- gas-phase dissociative ionization e⁻ + W(O)Et4 → W(O)Et3 + C2H5⁺ + 2 e⁻: ωB97M-V//ωB97X-D3(BJ) (remark: not checked against measurements) thermochemical threshold at 0 K 9.74 eV
- the gas-phase oxidative addition RhCl(PF3) + H2S → RhH(SH)Cl(PF3): ωB97M-V//ωB97X-D3(BJ) (remark: this method missed its lab check on activation energies; part of the path wasn't followed, so the barrier may be higher) ΔH‡(298 K) from separated reactants on the singlet surface -76.2 kJ mol⁻¹
- an extra K atom in amorphous Ta3N5, Fermi level at mid-gap: DD-PBE0 on r2SCAN geometries (remark: not checked against measurements; a learned potential made the glass) minimum-energy charge state q 1 e
- Cu in Fm-3m, #225, randomly distributed substitutional Mo on Cu sites, 2.9 per 100 lattice sites, begun with parallel moments, atoms at rest, averaged over directions, two spin channels in parallel: PBEsol + Kubo-Greenwood (remark: over 15% unsure, as the sampled cells differ; spin mixing could raise it; relaxed without spin) ρ_res 40.9 μΩ-cm, residual electrical resistivity normalized by defect concentration 14 μΩ cm per % of sites
- amorphous In-Ga-Zn-O (In:Ga:Zn = 4:2:3), O atom (bonded to 1 In, 1 Ga and 1 Zn; 2.69 Å from the defect) at interstitial H (charge -1; as H on metal; nearest metals Zn at 1.6 Å, In at 2.0 Å, Zn at 2.7 Å, Zn at 2.8 Å and Zn at 3.1 Å): r2SCAN (remark: not checked against measurements; a learned potential made the glass; usually not the lowest form at this charge; includes a lasting rearrangement of the glass; without the cell's charged background, about 0.2 eV higher per unit of positive charge; with the core hole its sign may differ) O 1s binding energy shift without final-state effects, relative to the O average in the defect-free film -0.84 eV, initial-state oxygen 1s core-electron binding energy minus that of the same atom without the defect -0.38 eV
- gas-phase reaction of MoI4 with CH3CH(CH3)OH to form Mo(CH3CH(CH3)O)I3 by proton transfer and HI elimination: ωB97M-V//ωB97X-D3(BJ) (remark: this method missed its lab check on transition metals' reaction enthalpies) H(products) − H(reactants) at 298 K 2.1 kJ mol⁻¹, Gibbs free energy of reaction at 100 °C and 1 bar 5.9 kJ mol⁻¹, Gibbs free energy of reaction at 200 °C and 1 bar 7.3 kJ mol⁻¹, Gibbs free energy of reaction at 300 °C and 1 bar 8.5 kJ mol⁻¹, Gibbs free energy of reaction at 400 °C and 1 bar 9.8 kJ mol⁻¹
- aqueous oxidation of the Si-Si bond of Si(SiH3)2(OH)-SiH3 (a silicon cluster model) by H2O2 with H3O⁺, 3 further explicit waters, etchant at 1 mol/L, its parts already together, an alternative to the lowest path found, multistep oxidation: r2SCAN-D4/SMD//B3LYP-D4 (remark: this method missed its lab check) Gibbs free energy barrier at 25 °C (largest rise from the reactants or any preceding minimum) 107.2 kJ mol⁻¹
- MgO in Fm-3m, B on Mg's site next to Na on Mg's site, charge -1, spin 1/2, about Cs symmetry, nucleus: B with 3 O at 1.52 to 1.57 Å, 2 Mg at 2.53 Å and 1 Na at 2.56 Å, part of the defect and with the most spin: HSE06 (remark: in a test radical the isotropic part was over 25% off the all-electron value) smallest-magnitude ¹¹B A-tensor principal component 596 MHz, principal ¹¹B hyperfine coupling constant with the second-largest absolute value 598 MHz, ¹¹B principal hyperfine component Azz (largest in magnitude) 709 MHz, core contribution to A_iso(¹¹B) -34.9 MHz
- Si0.5Ge0.5(100)-(2×1) slab with every dimer atom bonded to a single F, etch step (*Si)SiF3 + F(g) → *Si• + SiF4(g) (F• breaking the last Si-Si back bond; once the site has reacted with 2 F2), at a site where one Si atom starts bonded to F at 1.56, F at 1.58, F at 1.59, Si at 2.34 Å, 1.22 nm² cell: HSE06-D3(BJ)//r2SCAN+rVV10 (remark: not checked against measurements; one random arrangement of the alloy) ΔE (separated reactants → separated products) -4.12 eV
- amorphous InGaZnO4 (a-InGaZnO4), In atom (with a share of the trapped electrons; neighbours O at 2.16, 2.18, 2.43 and 2.59 Å; nearest metal Ga at 2.75 Å; 1.73 Å from the defect) at an O vacancy with one H 4.0 Å away (charge -1; as H on metal; the missing O was bonded to 1 In, 1 Ga and 1 Zn; the metals nearest to the vacant site are Ga at 1.4 Å, In at 1.7 Å, Zn at 2.2 Å, Zn at 3.3 Å and In at 3.5 Å): LAK on r2SCAN geometries (remark: such values missed their lab check, which had only other elements; a learned potential made the glass; metals trap two of the electrons, and in HSE06 such forms are almost never as stable as charge +1) ¹¹⁵In nuclear quadrupole coupling constant (C_Q) -346 MHz, asymmetry ηQ of the quadrupole coupling tensor 0.67
- AlTi2N in P63/mmc, #194, chlorine trapped by the titanium vacancy: r2SCAN (remark: not checked against measurements) log10 of the vacancy concentration per host atom required to trap 50% of the Cl at 100 °C -35.8, log10 of the vacancy concentration per host atom required to trap 50% of the Cl at 400 °C -20.4, log10 of the vacancy concentration per host atom required to trap 50% of the Cl at 800 °C -13.3
- amorphous ternary oxide containing gallium and zinc in a mole ratio of 5 to 1, Zn atom (bonded to 4 O; 3.61 Å from the defect) at interstitial H (charge -1; as H on metal; nearest metals Ga at 1.6 Å, Ga at 1.6 Å, Ga at 2.9 Å, Ga at 3.0 Å and Ga at 3.3 Å): r2SCAN (remark: such values missed their lab check; a learned potential made the glass; usually not the lowest form at this charge) ⁶⁷Zn NMR quadrupolar coupling parameter C_Q 26.2 MHz, asymmetry ηQ of the quadrupole coupling tensor 0.29